Calculated properties

Calculations on the (110) surface of RuIr5 [P4/mmm] (7.6 Å film) with mBEEF yield a density of states within about 0.2 eV of the Fermi level of 1.303 states/eV per atom.
Calculations on a (1 0 0)-oriented surface of LuPb₂ [I4/mmm] (5.8 Å slab) with LDA (VWN) yield a density of states within about 0.2 eV of the Fermi level of 1.063 states/eV per atom.
Calculations on a (1 0 0)-oriented surface of Fe₄Co₃Pd [I4/mmm] (7.7 Å slab) with hybrid DFT (HSE06) yield a density of states within about 0.2 eV of the Fermi level of 0.234 states/eV per atom, a spin polarisation near the Fermi level of -15.56 % and a largest spin moment on one atom of 3.349 μB.
With DFT (PBEsol), we obtain for a (1 0 0)-oriented surface of NbW₈ [I4/mmm] (4.8 Å slab) a density of states within about 0.2 eV of the Fermi level of 1.607 states/eV per atom.
With HISS, we obtain for a (1 1 0)-oriented surface of AgCu₅ [P4/mmm] (3.7 Å slab) a density of states within about 0.2 eV of the Fermi level of 0.239 states/eV per atom.
With GAM, we obtain for a (1 1 0)-oriented surface of CsCl-type RhGa (6.4 Å slab) a density of states within about 0.2 eV of the Fermi level of 0.488 states/eV per atom.
With HSE03, we obtain for a (1 1 0)-oriented surface of Sc₃CP [Cmcm] (6.6 Å slab) a density of states within about 0.2 eV of the Fermi level of 0.568 states/eV per atom.
With DFT (r2SCAN), we obtain for a (0 1 0)-oriented surface of Au₃InAl [P2₁/m] (6.4 Å slab) a density of states within about 0.2 eV of the Fermi level of 0.383 states/eV per atom.
With DFT (LDA), we obtain for CaY₄Rh₅ [P4/mmm] a density of states within about 0.2 eV of the Fermi level of 0.465 states/eV per atom.
Calculations on a (0 1 0)-oriented surface of La₂YRhPd₂Sn₃ [Amm2] (13.1 Å slab) with BEEF-vdW yield a density of states within about 0.2 eV of the Fermi level of 0.590 states/eV per atom.
Calculations on a slab model of the (101̄0) surface of Ti₆Bi₂P (~12 Å thick, indexed on the ordered crystal's axes, outermost Ti replaced by Ta) with hybrid DFT (HSE06) yield a density of states within about 0.2 eV of the Fermi level of 0.531 states/eV per atom.
With DFT (r2SCAN), we obtain for the (110) surface of Hf3ZrC4 [P4/mmm] (11.6 Å film) a density of states within about 0.2 eV of the Fermi level of 0.155 states/eV per atom.
With DFT (r2SCAN), we obtain for the (100) surface of SrIn8 [I4/mmm] (9.8 Å film) (remark: doubtful: the cells may differ in a second way, such as a distortion that only some of them made, so their differences needn't come from the stated change) a density of states within about 0.2 eV of the Fermi level of 0.466 states/eV per atom.
With hybrid DFT (HSE06), we obtain for MgScRhPd [F4̄3m] a density of states within about 0.2 eV of the Fermi level of 0.421 states/eV per atom and a mean Fermi velocity of 4.732 10⁵ m/s.
Calculations on a (0 1 0)-oriented surface of Co₂Pd₂Ni₃ [Imm2] (8.8 Å slab) with DFT (r2SCAN) yield a density of states within about 0.2 eV of the Fermi level of 0.901 states/eV per atom, a spin polarisation near the Fermi level of -70.28 % and a largest spin moment on one atom of 2.191 μB.
Calculations on a (1 0 0)-oriented surface of NbFeNiGa [I4̄m2] (3.8 Å slab) with DFT (r2SCAN) yield a density of states within about 0.2 eV of the Fermi level of 0.697 states/eV per atom.
Calculations on a (1 1 0)-oriented surface of V₂Mo [I4/mmm] (12.8 Å slab) with mBEEF yield a density of states within about 0.2 eV of the Fermi level of 1.152 states/eV per atom.
With DFT (r2SCAN), we obtain for a (1 0 0)-oriented surface of MoRuAl₄ [Cmmm] (9.0 Å slab) a density of states within about 0.2 eV of the Fermi level of 0.819 states/eV per atom.
Calculations on the (100) surface of YScTe [P4/nmm] (6.3 Å film) with DFT (r2SCAN) yield a density of states within about 0.2 eV of the Fermi level of 1.091 states/eV per atom.
Calculations on the (11-20) surface of CoNiCu4 [R-3m] (3.8 Å film) with DFT (r2SCAN) yield a density of states within about 0.2 eV of the Fermi level of 0.536 states/eV per atom, a spin polarisation near the Fermi level of -32.99 % and a largest spin moment on one atom of 1.893 μB.
With vdW-DF-C09, we obtain for a (1 1 0)-oriented surface of AgCu [P4/mmm] (8.2 Å slab) (remark: doubtful) a density of states within about 0.2 eV of the Fermi level of 0.325 states/eV per atom.
With WC, we obtain for a (1 1 0)-oriented surface of TiPd [P4/mmm] (21.7 Å slab) a density of states within about 0.2 eV of the Fermi level of 1.328 states/eV per atom.
Calculations on a (0 0 1)-oriented surface of Sr₂Ga₃ [Cmcm] (10.8 Å slab) with r²SCAN+D3(BJ) yield a density of states within about 0.2 eV of the Fermi level of 0.559 states/eV per atom.
With HSEsol, we obtain for a (1 1 0)-oriented surface of MgZrPd₂ [P4/mmm] (4.5 Å slab) a density of states within about 0.2 eV of the Fermi level of 0.422 states/eV per atom.